Computed values

rev-vdW-DF2 gives a sheet of Pt4SSe7 (Pm) (2 layers) (remark: doubtful) an ionization potential of 5.30 eV.
DFT (PBEsol) gives B32 ZnLi(111) surface (14.0 Å thick film) a work function of 4.07 eV.
DFT (PBEsol) gives zincblende BiGa (F-43m, No. 216) a volume of 31.8 Å³ per atom.
PW91 predicts that Ga4In2AsSb5 (Pm, No. 6) (remark: doubtful) has a density of states within about 0.4 eV of the Fermi level of 0.060 states/eV per atom.
TPSS predicts that HgGeNAs(11-20) surface (P3m1, No. 156) (3.9 Å thick film) (remark: doubtful: it includes the strain energy of another functional's geometry) has a surface energy of 0.25 J/m².
DFT (PBEsol) predicts that the (10-10) surface of CuZn (R-3m) (3.8 Å film) has a mean distance to the nearest neighbour of 2.483 Å, a distance between the film's outermost nuclei of 2.391 Å and a shortest distance between two atoms of 2.460 Å.
r2SCAN+rVV10 gives PdFe(10-10) surface (P6_3/mmc, No. 194) (9.3 Å thick film) (remark: doubtful: it includes the strain energy of another functional's geometry) a surface energy of 1.89 J/m².
DFT (PBE) predicts that Al2InAs3(11-20) surface (P3m1, No. 156) (4.2 Å thick film) has an ionization potential of 5.46 eV.